First-principles data

SiHMe3 adsorbed on Ge(100)-(2×1), with one OH and one H on each dimer, and every OH on the same side of the row, coverage 0.78 per nm², intact by r2SCAN+rVV10 (remark: at best metastable, as a reacted form is lower in r2SCAN+rVV10) -> deformation energy of the surface 0.04 eV, deformation energy of the adsorbate 0.01 eV, interaction energy of the deformed adsorbate and surface -0.46 eV, nonlocal dispersion term of the adsorption energy -0.27 eV
H2 adsorption on fluorinated rutile-phase SnO2(110) (4.7 F_t and 4.7 F_br per nm²), molecular adsorbate, areal density 0.78 nm⁻² by r2SCAN+rVV10 -> deformation energy of the surface 0.00 eV, deformation energy of the adsorbate 0.00 eV, interaction energy of the deformed adsorbate and surface -0.08 eV, nonlocal dispersion term of the adsorption energy -0.04 eV, zero-point energy change on adsorption 0.06 eV, highest harmonic wavenumber of the adsorbate 4380 cm-1
RuO4 adsorbed on bare TiN(111), ending in Ti, coverage 1.08 per nm², intact by r2SCAN+rVV10 (remark: partly dissociated, with a bond stretched by over 18%; may include a change of the slab's magnetic state; the slab's magnetism is unchecked; the slab's magnetism is probably much exaggerated; at best metastable, as a reacted form is lower in r2SCAN+rVV10) -> deformation energy of the surface 0.43 eV, deformation energy of the adsorbate 7.95 eV, interaction energy of the deformed adsorbate and surface -20.63 eV, nonlocal dispersion term of the adsorption energy -0.46 eV, zero-point energy change on adsorption -0.03 eV, highest harmonic wavenumber of the adsorbate 934 cm-1
PH3 adsorbed on Si(111), with one F on each top Si atom, coverage 0.87 per nm², intact by r2SCAN+rVV10 (remark: an idealized termination) -> deformation energy of the surface 0.19 eV, deformation energy of the adsorbate 0.03 eV, interaction energy of the deformed adsorbate and surface -0.43 eV, nonlocal dispersion term of the adsorption energy -0.17 eV, zero-point energy change on adsorption 0.08 eV, highest harmonic wavenumber of the adsorbate 2443 cm-1
CoCp(CO)2 adsorbed on hydroxylated bixbyite In2O3(111), with 3.4 bridging OH per nm², molecular adsorbate, areal density 0.56 nm⁻² by r2SCAN+rVV10 (remark: a bond of the surface opens) -> deformation energy of the surface 1.86 eV, deformation energy of the adsorbate 1.60 eV, interaction energy of the deformed adsorbate and surface -4.55 eV, nonlocal dispersion term of the adsorption energy -0.67 eV
Si2H6 adsorbed on bare monoclinic HfO2(001), coverage 0.95 per nm², intact by r2SCAN+rVV10 (remark: the surface is metastable, as it has a lower form; at best metastable, as a reacted form is lower in r2SCAN+rVV10; a bond of the surface opens) -> deformation energy of the surface 1.37 eV, deformation energy of the adsorbate 1.86 eV, interaction energy of the deformed adsorbate and surface -4.93 eV, nonlocal dispersion term of the adsorption energy -0.35 eV